Computed values

Q: What does r²SCAN+rVV10 give for a nonpolar o-phase (Pbcn) Hf₀.₅Zr₀.₅O₂ (101) film with 7 layers of metal ions and vacuum on both sides (orientation given in the axes of a 4.9 × 5.7 × 5.2 Å cell, Hf planes alternating with Zr planes, both faces clean) (remark: not checked against measurements)?
A: The surface energy per unit area (mean of both faces) is 1.81 J/m2, the relative energy ΔE referenced to monoclinic P21/c bulk is 792.3 meV per cation, the bulk energy of the parent phase with respect to monoclinic P21/c bulk is 131.9 meV per cation and the magnitude of the vacuum-level step across the film is 0.00 eV.

Task: estimate the one-shot HSE06 on r²SCAN+rVV10 orbitals and geometries result for a free-standing (101) slab of polar orthorhombic (Pca21) ZrO₂ with 6 cation layers (polar c axis, OH⁻ groups added to the positive face and H⁺ ions to the negative face, 1 of each per 37 Å² surface cell) (remark: not checked against measurements).
Answer: surface energy per unit area (mean of both faces, relative to the crystal and free H2O at 0 K) 1.16 J/m2, energy with respect to the bulk monoclinic (P21/c) phase and isolated H₂O at 0 K 508.3 meV per cation, bulk energy of the parent phase with respect to monoclinic P21/c bulk 62.4 meV per cation and reaction energy ΔE per +/− charge pair deposited on the surfaces of the adsorbate-free slab, with H₂O as reactant (negative if downhill) -2.477 eV

Q: What does HSE06 on r²SCAN+rVV10 geometries give for an isolated slab with 6 metal-atom layers built from bulk P21/c HfO₂ in the (001) orientation (2 O_ads (peroxide)/26 Å² on each face) (remark: not checked against measurements)?
A: The surface energy per unit area (mean of both faces, relative to the crystal and free O2 at 0 K) is 2.17 J/m2, the energy with respect to the bulk monoclinic (P21/c) phase and isolated O₂ at 0 K is 594.3 meV per cation, the energy of the peroxide-bearing film minus that of the bare film and the O₂ consumed, per added O is 0.456 eV, the magnitude of the vacuum-level step across the film is 0.00 eV and the ionization potential change ΔI compared with the bare slab (bulk valence band top to vacuum level, both faces averaged) is 1.21 eV.